Relaxed structures from a DFT study of the reaction SiCl4 → SiCl3* + Cl* (dissociative adsorption) on bare amorphous InGaZnO4

They can include metastable forms, forms that only their symmetry keeps from distorting, and reference structures, such as a clean host or a free molecule. Many lattices were held, and may come from another functional. Learned potentials proposed many of the starting structures, and made any amorphous part.

A slab (4 Cl, 12 Ga, 6 H, 12 In, 51 O, 1 Si and 12 Zn atoms), relaxed in r2SCAN+rVV10 with the first 49 atoms held:
98
Lattice="10.829 0 0 0.3179 10.7511 0 0 0 30" pbc="T T F"
H 6.159 1.301 6.038
H 9.985 6.903 6
O 6.706 1.677 6.732
H 1.832 8.44 6.737
O 10.09 6.826 6.95
O 8.868 9.608 7.05
H 6.772 5.285 7.134
O 2.513 8.651 7.381
H 3.297 10.146 7.561
Zn 3.717 7.121 7.902
Zn 6.086 3.032 8.03
O 6.423 4.947 7.963
O 2.601 5.678 8.016
In 7.698 0.346 8.124
Zn 0.766 6.134 8.088
Ga 9.493 8.29 8.071
O 3.888 10.652 8.162
O 5.386 7.717 8.442
O 4.489 2.702 9.114
O 0.259 7.92 9.051
O 1.716 3.176 9.243
Zn 1.709 9.127 9.236
Ga 4.83 9.322 9.173
O 7.258 2.042 9.269
In 2.622 1.39 9.402
H 9.552 5.044 9.396
O 10.501 5.272 9.447
O 8.415 7.617 9.45
O 6.345 10.305 9.376
In 3.377 4.463 9.578
In 6.727 6.307 9.645
O 9.246 10.39 9.787
O 0.994 0.127 9.881
O 3.435 8.628 10.243
In 5.629 1.426 10.6
O 8.09 4.944 10.619
O 4.987 5.459 10.582
Ga 10.218 0.599 10.681
O 9.913 2.411 10.734
Zn 8.079 2.971 10.749
In 10.23 7.105 10.838
In 7.68 9.351 10.783
In 0.573 3.853 10.89
O 3.678 0.929 11.12
O 2.184 5.177 11.183
Zn 4.381 7.154 11.381
O 6.286 7.765 11.385
O 6.467 2.804 11.964
Zn 2.419 8.978 11.968
O 6.533 0.046 12.017
O 8.85 8.279 12.142
O 0.623 8.388 12.06
O 10.447 5.514 12.188
O 1.501 2.403 12.3
Zn 5.733 4.578 12.29
Ga 8.722 4.968 12.422
O 9.998 0.239 12.532
Ga 2.96 1.334 12.86
O 3.33 7.41 12.975
Ga 7.279 7.519 13.098
In 2.432 5.461 13.237
O 7.21 5.675 13.193
Ga 10.186 9.196 13.186
O 9.008 3.349 13.258
O 3.005 10.203 13.365
In 10.685 2.013 13.577
O 4.308 4.582 13.596
In 6.548 1.235 13.654
Zn 4.327 8.903 13.846
O 4.463 1.695 13.872
O 6.047 8.448 14.198
O 8.599 7.906 14.536
O 1.611 1.534 14.785
O 1.29 4.717 14.78
Ga 4.776 3.302 14.858
O 10.784 9.687 14.892
Zn 1.784 10.407 14.919
O 6.634 2.926 14.958
Ga 8.386 3.418 15.05
O 7.687 10.711 15.178
O 9.583 2.047 15.412
Ga 7.253 8.974 15.527
O 9 4.991 15.767
Zn 9.144 0.279 15.894
Ga 8.689 6.812 16.087
In 2.012 3.025 16.212
Ga 10.902 5.12 16.172
O 3.965 3.325 16.435
O 2.22 9.243 16.475
O 10.505 6.878 16.599
Zn 0.318 8.622 16.576
Cl 4.924 10.435 16.675
O 7.421 7.811 16.914
O 0.601 3.881 17.347
Si 3.188 9.847 17.604
Cl 9.954 10.077 17.894
Cl 2.095 0.815 18.401
Cl 3.567 8.526 19.062

A slab (4 Cl, 12 Ga, 6 H, 12 In, 51 O, 1 Si and 12 Zn atoms), relaxed in r2SCAN+rVV10 with the first 49 atoms held:
98
Lattice="10.829 0 0 0.3179 10.7511 0 0 0 30" pbc="T T F"
H 6.159 1.301 6.038
H 9.985 6.903 6
O 6.706 1.677 6.732
H 1.832 8.44 6.737
O 10.09 6.826 6.95
O 8.868 9.608 7.05
H 6.772 5.285 7.134
O 2.513 8.651 7.381
H 3.297 10.146 7.561
Zn 3.717 7.121 7.902
Zn 6.086 3.032 8.03
O 6.423 4.947 7.963
O 2.601 5.678 8.016
In 7.698 0.346 8.124
Zn 0.766 6.134 8.088
Ga 9.493 8.29 8.071
O 3.888 10.652 8.162
O 5.386 7.717 8.442
O 4.489 2.702 9.114
O 0.259 7.92 9.051
O 1.716 3.176 9.243
Zn 1.709 9.127 9.236
Ga 4.83 9.322 9.173
O 7.258 2.042 9.269
In 2.622 1.39 9.402
H 9.552 5.044 9.396
O 10.501 5.272 9.447
O 8.415 7.617 9.45
O 6.345 10.305 9.376
In 3.377 4.463 9.578
In 6.727 6.307 9.645
O 9.246 10.39 9.787
O 0.994 0.127 9.881
O 3.435 8.628 10.243
In 5.629 1.426 10.6
O 8.09 4.944 10.619
O 4.987 5.459 10.582
Ga 10.218 0.599 10.681
O 9.913 2.411 10.734
Zn 8.079 2.971 10.749
In 10.23 7.105 10.838
In 7.68 9.351 10.783
In 0.573 3.853 10.89
O 3.678 0.929 11.12
O 2.184 5.177 11.183
Zn 4.381 7.154 11.381
O 6.286 7.765 11.385
O 6.467 2.804 11.964
Zn 2.419 8.978 11.968
O 6.562 0.064 12.005
O 0.616 8.409 12.013
O 10.438 5.521 12.195
O 8.841 8.284 12.172
Zn 5.708 4.567 12.298
O 1.513 2.433 12.371
Ga 8.699 4.996 12.429
O 10 0.288 12.557
Ga 2.941 1.27 12.813
O 3.237 7.335 12.933
Ga 7.166 7.539 13.13
Ga 10.205 9.237 13.104
In 2.371 5.408 13.243
O 7.168 5.679 13.183
O 9.006 3.391 13.29
O 2.919 10.223 13.334
In 10.694 2.096 13.633
O 4.268 4.58 13.602
In 6.413 1.188 13.669
O 4.369 1.696 13.898
O 5.846 8.418 14.194
Zn 3.973 8.587 14.247
O 8.413 7.909 14.572
O 1.176 4.652 14.764
O 6.552 2.892 14.945
Ga 4.709 3.303 14.863
O 10.752 9.659 14.888
O 1.456 1.555 14.979
Ga 8.29 3.393 15.045
Zn 1.871 10.464 14.991
O 7.526 10.654 15.204
Zn 9.045 0.181 15.445
O 9.463 1.996 15.419
Ga 6.995 8.923 15.574
O 8.861 4.964 15.806
O 2.571 8.782 15.763
Ga 8.568 6.813 16.09
Ga 10.76 5.057 16.152
Zn 0.608 8.312 16.151
In 1.98 3.108 16.275
O 3.934 3.344 16.461
O 10.413 6.839 16.507
Cl 4.775 10.156 16.674
Cl 3.738 6.657 16.991
O 7.358 7.828 16.986
Si 3.343 8.675 17.325
O 0.502 3.886 17.371
Cl 1.331 9.415 18.097
Cl 4.034 8.718 19.29

A slab (4 Cl, 12 Ga, 6 H, 12 In, 51 O, 1 Si and 12 Zn atoms), relaxed in r2SCAN+rVV10 with the first 49 atoms held:
98
Lattice="10.829 0 0 0.3179 10.7511 0 0 0 30" pbc="T T F"
H 6.159 1.301 6.038
H 9.985 6.903 6
O 6.706 1.677 6.732
H 1.832 8.44 6.737
O 10.09 6.826 6.95
O 8.868 9.608 7.05
H 6.772 5.285 7.134
O 2.513 8.651 7.381
H 3.297 10.146 7.561
Zn 3.717 7.121 7.902
Zn 6.086 3.032 8.03
O 6.423 4.947 7.963
O 2.601 5.678 8.016
In 7.698 0.346 8.124
Zn 0.766 6.134 8.088
Ga 9.493 8.29 8.071
O 3.888 10.652 8.162
O 5.386 7.717 8.442
O 4.489 2.702 9.114
O 0.259 7.92 9.051
O 1.716 3.176 9.243
Zn 1.709 9.127 9.236
Ga 4.83 9.322 9.173
O 7.258 2.042 9.269
In 2.622 1.39 9.402
H 9.552 5.044 9.396
O 10.501 5.272 9.447
O 8.415 7.617 9.45
O 6.345 10.305 9.376
In 3.377 4.463 9.578
In 6.727 6.307 9.645
O 9.246 10.39 9.787
O 0.994 0.127 9.881
O 3.435 8.628 10.243
In 5.629 1.426 10.6
O 8.09 4.944 10.619
O 4.987 5.459 10.582
Ga 10.218 0.599 10.681
O 9.913 2.411 10.734
Zn 8.079 2.971 10.749
In 10.23 7.105 10.838
In 7.68 9.351 10.783
In 0.573 3.853 10.89
O 3.678 0.929 11.12
O 2.184 5.177 11.183
Zn 4.381 7.154 11.381
O 6.286 7.765 11.385
O 6.467 2.804 11.964
Zn 2.419 8.978 11.968
O 6.564 0.064 12.013
O 0.611 8.416 11.987
O 10.437 5.525 12.2
O 8.829 8.286 12.194
Zn 5.696 4.56 12.295
O 1.507 2.479 12.423
Ga 8.694 5.002 12.431
O 9.988 0.293 12.543
Ga 2.921 1.269 12.8
O 3.224 7.311 12.907
Ga 7.121 7.533 13.135
Ga 10.214 9.246 13.088
In 2.353 5.395 13.235
O 7.15 5.671 13.177
O 9.018 3.411 13.311
O 2.865 10.261 13.292
In 10.666 2.052 13.644
O 4.257 4.58 13.607
In 6.381 1.167 13.687
O 4.34 1.686 13.919
O 5.775 8.4 14.227
Zn 3.889 8.484 14.334
O 8.335 7.863 14.593
O 1.195 4.716 14.826
O 6.532 2.889 14.945
Ga 4.692 3.299 14.861
O 10.67 9.595 14.887
O 1.385 1.508 15.03
Ga 8.274 3.383 15.047
Zn 1.878 10.416 15.016
O 7.439 10.635 15.26
Zn 8.99 0.109 15.434
O 9.392 1.939 15.4
O 2.478 8.719 15.621
Ga 6.963 8.882 15.582
O 8.845 4.95 15.847
Zn 0.795 8.044 15.858
Ga 8.559 6.807 16.115
Ga 10.736 5.046 16.198
In 1.951 3.088 16.253
O 3.906 3.356 16.459
O 10.415 6.853 16.526
O 7.342 7.811 17.023
Cl 4.175 6.542 17.053
Cl 4.847 9.883 17.215
O 0.489 3.857 17.393
Si 4.105 8.216 18.179
Cl 2.192 8.612 18.756
Cl 5.201 7.952 19.842

A slab (4 Cl, 12 Ga, 6 H, 12 In, 51 O, 1 Si and 12 Zn atoms), relaxed in r2SCAN+rVV10 with the first 49 atoms held:
98
Lattice="10.829 0 0 0.3179 10.7511 0 0 0 30" pbc="T T F"
H 6.159 1.301 6.038
H 9.985 6.903 6
O 6.706 1.677 6.732
H 1.831 8.44 6.737
O 10.09 6.826 6.95
O 8.868 9.608 7.05
H 6.772 5.285 7.134
O 2.513 8.651 7.381
H 3.297 10.146 7.561
Zn 3.717 7.121 7.902
Zn 6.086 3.032 8.03
O 6.423 4.947 7.963
O 2.601 5.678 8.016
In 7.698 0.346 8.124
Zn 0.766 6.134 8.088
Ga 9.493 8.29 8.071
O 3.888 10.652 8.162
O 5.386 7.717 8.442
O 4.489 2.702 9.114
O 0.259 7.92 9.051
O 1.716 3.176 9.243
Zn 1.709 9.127 9.236
Ga 4.83 9.322 9.173
O 7.258 2.042 9.269
In 2.622 1.39 9.402
H 9.552 5.044 9.396
O 10.501 5.272 9.447
O 6.345 10.305 9.376
O 8.415 7.617 9.45
In 3.377 4.463 9.578
In 6.727 6.307 9.645
O 9.246 10.389 9.787
O 0.994 0.127 9.881
O 3.435 8.629 10.243
In 5.629 1.426 10.6
O 8.09 4.944 10.619
O 4.987 5.459 10.582
Ga 10.218 0.599 10.681
O 9.913 2.411 10.734
Zn 8.079 2.971 10.749
In 10.23 7.105 10.838
In 7.68 9.351 10.783
In 0.573 3.853 10.89
O 3.678 0.929 11.12
O 2.184 5.177 11.183
Zn 4.381 7.154 11.381
O 6.287 7.765 11.385
O 6.467 2.804 11.964
Zn 2.419 8.977 11.968
O 6.563 0.065 12.005
O 0.616 8.409 12.012
O 10.438 5.521 12.195
O 8.841 8.284 12.171
Zn 5.707 4.567 12.299
O 1.513 2.432 12.37
Ga 8.699 4.996 12.429
O 9.999 0.289 12.556
Ga 2.941 1.271 12.813
O 3.238 7.336 12.933
Ga 7.167 7.54 13.13
Ga 10.204 9.238 13.102
In 2.371 5.41 13.243
O 7.168 5.679 13.183
O 9.005 3.391 13.291
O 2.919 10.223 13.333
In 10.694 2.097 13.633
O 4.267 4.579 13.602
In 6.412 1.188 13.67
O 4.369 1.695 13.899
O 5.845 8.414 14.196
Zn 3.973 8.596 14.243
O 8.413 7.911 14.571
O 1.177 4.651 14.764
O 6.551 2.892 14.944
Ga 4.708 3.303 14.864
O 10.752 9.658 14.886
O 1.456 1.554 14.977
Ga 8.289 3.393 15.046
Zn 1.87 10.464 14.991
O 7.523 10.653 15.203
Zn 9.043 0.177 15.443
O 9.461 1.993 15.417
Ga 6.992 8.922 15.576
O 8.861 4.964 15.805
O 2.571 8.782 15.761
Ga 8.572 6.814 16.089
Zn 0.613 8.306 16.139
Ga 10.76 5.054 16.152
In 1.98 3.105 16.275
O 3.934 3.341 16.463
O 10.417 6.836 16.505
Cl 4.775 10.144 16.678
Cl 3.696 6.644 17.009
O 7.363 7.827 16.988
Si 3.333 8.67 17.33
O 0.496 3.876 17.367
Cl 1.327 9.417 18.092
Cl 4.03 8.716 19.294

A slab (4 Cl, 12 Ga, 6 H, 12 In, 51 O, 1 Si and 12 Zn atoms), relaxed in r2SCAN+rVV10 with the first 49 atoms held:
98
Lattice="10.829 0 0 0.3179 10.7511 0 0 0 30" pbc="T T F"
H 6.159 1.301 6.038
H 9.985 6.903 6
O 6.706 1.677 6.732
H 1.832 8.44 6.737
O 10.09 6.826 6.95
O 8.868 9.608 7.05
H 6.772 5.285 7.134
O 2.513 8.651 7.381
H 3.297 10.146 7.561
Zn 3.717 7.121 7.902
Zn 6.086 3.032 8.03
O 6.423 4.947 7.963
O 2.601 5.678 8.016
In 7.698 0.346 8.124
Zn 0.766 6.134 8.088
Ga 9.493 8.29 8.071
O 3.888 10.652 8.162
O 5.386 7.717 8.442
O 4.489 2.702 9.114
O 0.259 7.92 9.051
O 1.716 3.176 9.243
Zn 1.709 9.127 9.236
Ga 4.83 9.322 9.173
O 7.258 2.042 9.269
In 2.622 1.39 9.402
H 9.552 5.044 9.396
O 10.501 5.272 9.447
O 8.415 7.617 9.45
O 6.345 10.305 9.376
In 3.377 4.463 9.578
In 6.727 6.307 9.645
O 9.246 10.39 9.787
O 0.994 0.127 9.881
O 3.435 8.628 10.243
In 5.629 1.426 10.6
O 8.09 4.944 10.619
O 4.987 5.459 10.582
Ga 10.218 0.599 10.681
O 9.913 2.411 10.734
Zn 8.079 2.971 10.749
In 10.23 7.105 10.838
In 7.68 9.351 10.783
In 0.573 3.853 10.89
O 3.678 0.929 11.12
O 2.184 5.177 11.183
Zn 4.381 7.154 11.381
O 6.286 7.765 11.385
O 6.467 2.804 11.964
Zn 2.419 8.978 11.968
O 6.563 0.065 12.004
O 0.616 8.412 12.008
O 10.438 5.521 12.195
O 8.841 8.286 12.175
Zn 5.705 4.565 12.298
O 1.513 2.435 12.374
Ga 8.698 4.997 12.429
O 10.001 0.292 12.557
Ga 2.939 1.269 12.813
O 3.234 7.333 12.932
Ga 7.162 7.537 13.131
Ga 10.207 9.242 13.099
In 2.367 5.406 13.244
O 7.164 5.677 13.181
O 9.005 3.394 13.292
O 2.915 10.223 13.334
In 10.693 2.1 13.637
O 4.265 4.578 13.602
In 6.409 1.185 13.67
O 4.366 1.693 13.9
O 5.842 8.417 14.194
Zn 3.968 8.582 14.249
O 8.404 7.9 14.575
O 1.172 4.651 14.767
O 6.546 2.89 14.945
Ga 4.704 3.301 14.864
O 10.747 9.653 14.887
O 1.449 1.551 14.983
Ga 8.283 3.392 15.045
Zn 1.865 10.46 14.99
O 7.523 10.651 15.202
Zn 9.042 0.177 15.446
O 9.456 1.993 15.417
Ga 6.993 8.921 15.574
O 8.852 4.96 15.814
O 2.565 8.776 15.759
Ga 8.56 6.81 16.097
Zn 0.607 8.301 16.144
Ga 10.752 5.052 16.155
In 1.975 3.104 16.278
O 3.929 3.343 16.462
O 10.407 6.833 16.511
Cl 4.763 10.161 16.672
Cl 3.756 6.659 16.976
O 7.357 7.833 16.992
Si 3.343 8.672 17.321
O 0.491 3.874 17.37
Cl 1.333 9.411 18.093
Cl 4.036 8.708 19.286

A slab (4 Cl, 12 Ga, 6 H, 12 In, 51 O, 1 Si and 12 Zn atoms), relaxed in r2SCAN+rVV10 with the first 49 atoms held:
98
Lattice="10.829 0 0 0.3179 10.7511 0 0 0 30" pbc="T T F"
H 6.159 1.301 6.038
H 9.985 6.903 6
O 6.706 1.677 6.732
H 1.831 8.44 6.737
O 10.09 6.826 6.95
O 8.868 9.608 7.05
H 6.772 5.285 7.134
O 2.513 8.651 7.381
H 3.297 10.146 7.561
Zn 3.717 7.121 7.902
Zn 6.086 3.032 8.03
O 6.423 4.947 7.963
O 2.601 5.678 8.016
In 7.698 0.346 8.124
Zn 0.766 6.134 8.088
Ga 9.493 8.29 8.071
O 3.888 10.652 8.162
O 5.386 7.717 8.442
O 4.489 2.702 9.114
O 0.259 7.92 9.051
O 1.716 3.176 9.243
Zn 1.709 9.127 9.236
Ga 4.83 9.322 9.173
O 7.258 2.042 9.269
In 2.622 1.39 9.402
H 9.552 5.044 9.396
O 10.501 5.272 9.447
O 6.345 10.305 9.376
O 8.415 7.617 9.45
In 3.377 4.463 9.578
In 6.727 6.307 9.645
O 9.246 10.389 9.787
O 0.994 0.127 9.881
O 3.435 8.629 10.243
In 5.629 1.426 10.6
O 8.09 4.944 10.619
O 4.987 5.459 10.582
Ga 10.218 0.599 10.681
O 9.913 2.411 10.734
Zn 8.079 2.971 10.749
In 10.23 7.105 10.838
In 7.68 9.351 10.783
In 0.573 3.853 10.89
O 3.678 0.929 11.12
O 2.184 5.177 11.183
Zn 4.381 7.154 11.381
O 6.287 7.765 11.385
O 6.467 2.804 11.964
Zn 2.419 8.977 11.968
O 6.563 0.065 12.004
O 0.616 8.412 12.007
O 10.438 5.521 12.195
O 8.841 8.287 12.175
Zn 5.705 4.566 12.299
O 1.514 2.436 12.375
Ga 8.698 4.997 12.43
O 10.001 0.292 12.557
Ga 2.939 1.269 12.812
O 3.234 7.332 12.931
Ga 7.163 7.538 13.13
Ga 10.209 9.242 13.099
In 2.368 5.405 13.244
O 7.165 5.677 13.181
O 9.004 3.393 13.293
O 2.916 10.222 13.333
In 10.694 2.1 13.637
O 4.265 4.577 13.602
In 6.41 1.186 13.669
O 4.366 1.692 13.898
O 5.843 8.419 14.193
Zn 3.97 8.579 14.247
O 8.405 7.901 14.574
O 1.173 4.65 14.768
O 6.546 2.89 14.945
Ga 4.704 3.299 14.863
O 10.749 9.653 14.887
O 1.449 1.55 14.985
Ga 8.283 3.392 15.047
Zn 1.87 10.46 14.991
O 7.525 10.652 15.201
Zn 9.045 0.176 15.441
O 9.456 1.993 15.417
Ga 6.995 8.922 15.573
O 8.852 4.96 15.813
O 2.568 8.775 15.758
Ga 8.562 6.811 16.095
Zn 0.607 8.303 16.146
Ga 10.752 5.052 16.155
In 1.975 3.104 16.278
O 3.93 3.34 16.462
O 10.409 6.834 16.509
Cl 4.762 10.165 16.675
Cl 3.781 6.656 16.947
O 7.361 7.835 16.992
Si 3.354 8.663 17.315
O 0.491 3.875 17.37
Cl 1.345 9.39 18.102
Cl 4.055 8.678 19.276

A slab (4 Cl, 12 Ga, 6 H, 12 In, 51 O, 1 Si and 12 Zn atoms), relaxed in r2SCAN+rVV10 with the first 49 atoms held:
98
Lattice="10.829 0 0 0.3179 10.7511 0 0 0 30" pbc="T T F"
H 6.159 1.301 6.038
H 9.985 6.903 6
O 6.706 1.677 6.732
H 1.831 8.44 6.737
O 10.09 6.826 6.95
O 8.868 9.608 7.05
H 6.772 5.285 7.134
O 2.513 8.651 7.381
H 3.297 10.146 7.561
Zn 3.717 7.121 7.902
Zn 6.086 3.032 8.03
O 6.423 4.947 7.963
O 2.601 5.678 8.016
In 7.698 0.346 8.124
Zn 0.766 6.134 8.088
Ga 9.493 8.29 8.071
O 3.888 10.652 8.162
O 5.386 7.717 8.442
O 4.489 2.702 9.114
O 0.259 7.92 9.051
O 1.716 3.176 9.243
Zn 1.709 9.127 9.236
Ga 4.83 9.322 9.173
O 7.258 2.042 9.269
In 2.622 1.39 9.402
H 9.552 5.044 9.396
O 10.501 5.272 9.447
O 6.345 10.305 9.376
O 8.415 7.617 9.45
In 3.377 4.463 9.578
In 6.727 6.307 9.645
O 9.246 10.389 9.787
O 0.994 0.127 9.881
O 3.435 8.629 10.243
In 5.629 1.426 10.6
O 8.09 4.944 10.619
O 4.987 5.459 10.582
Ga 10.218 0.599 10.681
O 9.913 2.411 10.734
Zn 8.079 2.971 10.749
In 10.23 7.105 10.838
In 7.68 9.351 10.783
In 0.573 3.853 10.89
O 3.678 0.929 11.12
O 2.184 5.177 11.183
Zn 4.381 7.154 11.381
O 6.287 7.765 11.385
O 6.467 2.804 11.964
Zn 2.419 8.977 11.968
O 6.551 0.059 12.008
O 0.621 8.398 12.044
O 10.444 5.517 12.189
O 8.854 8.288 12.157
O 1.506 2.406 12.33
Zn 5.725 4.574 12.293
Ga 8.716 4.974 12.422
O 9.996 0.253 12.527
Ga 2.958 1.308 12.858
O 3.314 7.395 12.961
Ga 7.279 7.528 13.105
In 2.417 5.457 13.241
O 7.198 5.68 13.19
Ga 10.2 9.218 13.172
O 9.004 3.357 13.258
O 2.989 10.191 13.382
In 10.68 2.01 13.591
O 4.29 4.564 13.598
In 6.541 1.22 13.66
O 4.454 1.665 13.884
Zn 4.298 8.848 13.862
O 6.058 8.516 14.156
O 8.564 7.888 14.562
O 1.582 1.522 14.833
O 1.251 4.738 14.785
Ga 4.761 3.277 14.853
O 10.758 9.706 14.886
O 6.617 2.923 14.952
Ga 8.366 3.421 15.042
Zn 1.8 10.399 14.983
O 7.676 10.729 15.208
O 9.569 2.064 15.414
Ga 7.227 8.991 15.534
O 8.955 4.989 15.786
Zn 9.138 0.293 15.897
Ga 8.629 6.805 16.113
In 1.986 3.08 16.181
Ga 10.854 5.132 16.188
O 3.945 3.311 16.43
Cl 4.127 6.846 16.385
O 2.16 9.06 16.375
O 10.436 6.873 16.647
Zn 11.062 8.616 16.56
O 7.39 7.843 16.938
Cl 4.859 10.068 16.878
Si 3.454 8.587 17.184
O 0.589 3.901 17.354
Cl 10.102 10.194 17.903
Cl 3.101 8.363 19.147

A slab (4 Cl, 12 Ga, 6 H, 12 In, 51 O, 1 Si and 12 Zn atoms), relaxed in r2SCAN+rVV10 with the first 49 atoms held:
98
Lattice="10.829 0 0 0.3179 10.7511 0 0 0 30" pbc="T T F"
H 6.159 1.301 6.038
H 9.985 6.903 6
O 6.706 1.677 6.732
H 1.831 8.44 6.737
O 10.09 6.826 6.95
O 8.868 9.608 7.05
H 6.772 5.285 7.134
O 2.513 8.651 7.381
H 3.297 10.146 7.561
Zn 3.717 7.121 7.902
Zn 6.086 3.032 8.03
O 6.423 4.947 7.963
O 2.601 5.678 8.016
In 7.698 0.346 8.124
Zn 0.766 6.134 8.088
Ga 9.493 8.29 8.071
O 3.888 10.652 8.162
O 5.386 7.717 8.442
O 4.489 2.702 9.114
O 0.259 7.92 9.051
O 1.716 3.176 9.243
Zn 1.709 9.127 9.236
Ga 4.83 9.322 9.173
O 7.258 2.042 9.269
In 2.622 1.39 9.402
H 9.552 5.044 9.396
O 10.501 5.272 9.447
O 6.345 10.305 9.376
O 8.415 7.617 9.45
In 3.377 4.463 9.578
In 6.727 6.307 9.645
O 9.246 10.389 9.787
O 0.994 0.127 9.881
O 3.435 8.629 10.243
In 5.629 1.426 10.6
O 8.09 4.944 10.619
O 4.987 5.459 10.582
Ga 10.218 0.599 10.681
O 9.913 2.411 10.734
Zn 8.079 2.971 10.749
In 10.23 7.105 10.838
In 7.68 9.351 10.783
In 0.573 3.853 10.89
O 3.678 0.929 11.12
O 2.184 5.177 11.183
Zn 4.381 7.154 11.381
O 6.287 7.765 11.385
O 6.467 2.804 11.964
Zn 2.419 8.977 11.968
O 0.565 8.49 11.911
O 6.597 0.095 11.976
O 10.427 5.551 12.21
Zn 5.714 4.579 12.294
O 1.53 2.495 12.406
Ga 8.692 5.005 12.438
O 8.754 8.315 12.398
O 9.999 0.346 12.55
Ga 2.922 1.266 12.809
O 3.174 7.294 12.889
Ga 10.232 9.316 13.071
In 2.364 5.348 13.236
O 7.17 5.707 13.197
Ga 7.076 7.562 13.188
O 9.008 3.392 13.284
O 2.819 10.266 13.298
In 6.396 1.258 13.613
O 4.289 4.609 13.604
In 10.717 2.106 13.662
O 4.342 1.712 13.916
O 5.673 8.56 13.992
Zn 3.819 8.473 14.329
O 1.19 4.579 14.764
O 6.535 2.933 14.929
Ga 4.696 3.329 14.873
O 10.639 9.541 14.882
O 1.416 1.495 15.019
Ga 8.287 3.344 15.039
O 7.894 7.831 15.046
Zn 1.941 10.414 15.095
O 7.507 10.712 15.086
Zn 9.033 0.121 15.404
O 9.44 1.945 15.41
Ga 6.63 9.157 15.459
O 2.477 8.686 15.655
O 8.907 4.886 15.796
Zn 0.798 8.01 15.806
Ga 10.793 4.971 16.149
In 2.008 2.989 16.338
Ga 8.566 6.665 16.272
O 10.446 6.789 16.433
O 3.93 3.447 16.466
O 5.364 9.374 16.738
O 0.535 3.836 17.4
Cl 2.834 0.356 17.826
Si 5.062 10.286 18
Cl 7.521 7.01 18.103
Cl 6.04 1.081 18.174
Cl 5.015 9.231 19.718

A slab (4 Cl, 12 Ga, 6 H, 12 In, 51 O, 1 Si and 12 Zn atoms), relaxed in r2SCAN+rVV10 with the first 49 atoms held:
98
Lattice="10.829 0 0 0.3179 10.7511 0 0 0 30" pbc="T T F"
H 6.159 1.301 6.038
H 9.985 6.903 6
O 6.706 1.677 6.732
H 1.832 8.44 6.737
O 10.09 6.826 6.95
O 8.868 9.608 7.05
H 6.772 5.285 7.134
O 2.513 8.651 7.381
H 3.297 10.146 7.561
Zn 3.717 7.121 7.902
Zn 6.086 3.032 8.03
O 6.423 4.947 7.963
O 2.601 5.678 8.016
In 7.698 0.346 8.124
Zn 0.766 6.134 8.088
Ga 9.493 8.29 8.071
O 3.888 10.652 8.162
O 5.386 7.717 8.442
O 4.489 2.702 9.114
O 0.259 7.92 9.051
O 1.716 3.176 9.243
Zn 1.709 9.127 9.236
Ga 4.83 9.322 9.173
O 7.258 2.042 9.269
In 2.622 1.39 9.402
H 9.552 5.044 9.396
O 10.501 5.272 9.447
O 8.415 7.617 9.45
O 6.345 10.305 9.376
In 3.377 4.463 9.578
In 6.727 6.307 9.645
O 9.246 10.39 9.787
O 0.994 0.127 9.881
O 3.435 8.628 10.243
In 5.629 1.426 10.6
O 8.09 4.944 10.619
O 4.987 5.459 10.582
Ga 10.218 0.599 10.681
O 9.913 2.411 10.734
Zn 8.079 2.971 10.749
In 10.23 7.105 10.838
In 7.68 9.351 10.783
In 0.573 3.853 10.89
O 3.678 0.929 11.12
O 2.184 5.177 11.183
Zn 4.381 7.154 11.381
O 6.286 7.765 11.385
O 6.467 2.804 11.964
Zn 2.419 8.978 11.968
O 0.564 8.476 11.94
O 6.568 0.082 11.958
O 10.428 5.54 12.207
Zn 5.714 4.577 12.302
O 1.537 2.494 12.421
Ga 8.695 4.99 12.443
O 8.752 8.316 12.395
O 10.009 0.332 12.538
Ga 2.945 1.268 12.818
O 3.2 7.305 12.902
Ga 10.219 9.317 13.099
In 2.394 5.355 13.228
O 7.169 5.699 13.193
Ga 7.085 7.551 13.191
O 9.002 3.354 13.258
O 2.848 10.257 13.298
In 6.465 1.278 13.584
O 4.302 4.591 13.629
In 10.711 2.059 13.651
O 4.39 1.696 13.896
O 5.702 8.536 14.106
Zn 3.821 8.507 14.329
O 1.266 4.649 14.805
O 6.572 2.935 14.937
Ga 4.727 3.293 14.878
O 10.702 9.57 14.885
O 7.671 10.695 14.911
O 1.46 1.501 15.015
Ga 8.329 3.334 15.036
O 7.998 7.803 15.014
Zn 1.889 10.407 15.047
O 9.5 1.962 15.425
Ga 6.803 9.18 15.429
Zn 9.108 0.13 15.653
O 8.991 4.902 15.693
O 2.516 8.734 15.706
Zn 0.823 8.043 15.852
Ga 10.832 5.013 16.162
In 2.014 3.045 16.289
Ga 8.59 6.636 16.27
O 3.964 3.317 16.484
O 10.469 6.819 16.491
O 6.204 9.46 17.123
O 0.567 3.865 17.406
Cl 9.078 10.052 17.923
Cl 6.345 1.548 18.06
Cl 7.485 6.585 18.093
Si 6.964 10.315 18.216
Cl 6.628 9.692 20.093
